Calculated properties

- SnTe3(110) (space group #123), thickness t = 9.4 Å: HSE average DOS within approximately ±0.2 eV of the Fermi level 0.319 states/eV per atom
- CaCu4Zn2 (space group I4/mmm), (101) surface, 3.9 Å film: HSE (remark: doubtful: the k-mesh, or the interpolation on it, may be too coarse) average DOS within approximately ±0.2 eV of the Fermi level 0.270 states/eV per atom
- La2Ni2Sn(100) (space group #127), thickness t = 11.2 Å: r2SCAN+rVV10 average DOS within approximately ±0.2 eV of the Fermi level 0.596 states/eV per atom
- Pt6Ni5Al (space group C2/m), (100) surface, 12.9 Å film: HSE12 average DOS within approximately ±0.2 eV of the Fermi level 0.231 states/eV per atom, spin polarization ratio near the Fermi energy -7.21 %, largest on-site spin moment 1.397 μ_B
- Y8RuCu2(110) (space group #12), thickness t = 9.6 Å: SG4 average DOS within approximately ±0.2 eV of the Fermi level 1.242 states/eV per atom
- Fe2Co3Ni2, (100)-oriented film, about 8 Å thick, orientation given in the ordered crystal's axes, with manganese in place of the outermost iron: HSEsol average DOS within approximately ±0.2 eV of the Fermi level 0.309 states/eV per atom, spin polarization ratio near the Fermi energy -9.52 %, largest on-site spin moment 4.176 μ_B
- TaIr2, (010)-oriented film, around 12 angstroms thick, outermost iridium swapped out for rhodium: r²SCAN average DOS within approximately ±0.2 eV of the Fermi level 0.508 states/eV per atom
- Ca2MgPd2 (space group #71): r2SCAN+rVV10 average DOS within approximately ±0.2 eV of the Fermi level 0.405 states/eV per atom
- RhAu8(001) (space group #139), thickness t = 8.1 Å: r²SCAN average DOS within approximately ±0.2 eV of the Fermi level 0.527 states/eV per atom
- Sr2InSn(110) (space group #225), thickness t = 8.5 Å: mBEEF average DOS within approximately ±0.2 eV of the Fermi level 0.619 states/eV per atom
- InAl8 (space group I4/mmm): r²SCAN average DOS within approximately ±0.2 eV of the Fermi level 0.403 states/eV per atom
- As3Se4 (space group R-3m), sheet, 2 layers: rVV10 (remark: doubtful) average DOS within approximately ±0.2 eV of the Fermi level 0.419 states/eV per atom
- ordered YCuGe0.5Sn0.5(11-20) (space group #156), thickness t = 8.7 Å: r2SCAN+SOC (remark: doubtful) average DOS within approximately ±0.2 eV of the Fermi level 0.333 states/eV per atom
- Hf6CoPd2 (space group Amm2), (010) surface, 13.7 Å film: r2SCAN+rVV10 average DOS within approximately ±0.2 eV of the Fermi level 0.901 states/eV per atom
- CuTiGe(11-20) (space group #186), thickness t = 6.1 Å: HSE average DOS within approximately ±0.2 eV of the Fermi level 0.494 states/eV per atom
- IrRhNi2(100) (space group #119), thickness t = 7.2 Å: MS1 average DOS within approximately ±0.2 eV of the Fermi level 1.444 states/eV per atom
- lautite (CuAsS) (space group Pnma), (110) surface, 7.1 Å film: r²SCAN average DOS within approximately ±0.2 eV of the Fermi level 0.140 states/eV per atom
- Ta2CrSe6 (space group #12), ultrathin sheet, N = 2 layers: HSE average DOS within approximately ±0.2 eV of the Fermi level 0.227 states/eV per atom, spin polarization ratio near the Fermi energy -45.94 %, largest on-site spin moment 3.029 μ_B
- Hf2Zn3(001) (space group #63), thickness t = 8.4 Å: GGA-PBEsol average DOS within approximately ±0.2 eV of the Fermi level 1.050 states/eV per atom
- TiVS3(100) (space group #11), thickness t = 11.4 Å: BEEF-vdW average DOS within approximately ±0.2 eV of the Fermi level 0.553 states/eV per atom, spin polarization ratio near the Fermi energy 11.86 %, largest on-site spin moment 1.343 μ_B
- AgMnSe2(10-10) (space group #164), thickness t = 9.8 Å: r²SCAN average DOS within approximately ±0.2 eV of the Fermi level 0.285 states/eV per atom, spin polarization ratio near the Fermi energy 99.42 %, largest on-site spin moment 4.324 μ_B
- Ti3Fe2Pd(110) (space group #123), thickness t = 4.1 Å: r2SCAN+rVV10 average DOS within approximately ±0.2 eV of the Fermi level 0.860 states/eV per atom
- PdAuAg4 (space group C2/m): GGA-PBEsol average DOS within approximately ±0.2 eV of the Fermi level 0.273 states/eV per atom
- MgAg2Cu (space group I4/mmm): TM average DOS within approximately ±0.2 eV of the Fermi level 0.294 states/eV per atom, ⟨vF⟩ 12.11 10⁵ m/s
- Pb6S5(110) (space group #12), thickness t = 11.8 Å: HSE03 average DOS within approximately ±0.2 eV of the Fermi level 0.219 states/eV per atom
- Nb2O2F3 (space group C2/c), (001) surface, 5.4 Å film: GGA-PBEsol average DOS within approximately ±0.2 eV of the Fermi level 0.361 states/eV per atom
- GePbC(11-20) (space group #164), thickness t = 5.8 Å: GGA-PBEsol (remark: doubtful) average DOS within approximately ±0.2 eV of the Fermi level 0.335 states/eV per atom
- Pt4PdAu(101) (space group #123), thickness t = 10.8 Å: GGA-PBEsol average DOS within approximately ±0.2 eV of the Fermi level 1.519 states/eV per atom
- Sc4Pd2Al(0001) (space group #166), thickness t = 14.7 Å: r2SCAN+rVV10 average DOS within approximately ±0.2 eV of the Fermi level 0.609 states/eV per atom
- ZrCoPt2, (100)-oriented film, ~8 Å slab cut parallel to {110} of the tetragonal parent structure, with Ni occupying the outermost Co sites: GGA-PBEsol average DOS within approximately ±0.2 eV of the Fermi level 0.964 states/eV per atom, spin polarization ratio near the Fermi energy -31.59 %, largest on-site spin moment 1.018 μ_B
- PtAuCuIn (space group I-4m2), (100) surface, 9.9 Å film: LDA (remark: doubtful) average DOS within approximately ±0.2 eV of the Fermi level 0.402 states/eV per atom
- TaSnSe4 (space group #12): rVV10 average DOS within approximately ±0.2 eV of the Fermi level 0.408 states/eV per atom, arithmetic mean of the Voigt and Reuss shear moduli 20.19 GPa, Young's modulus (Voigt–Reuss–Hill average) 50.94 GPa, VRH Poisson's ratio 0.262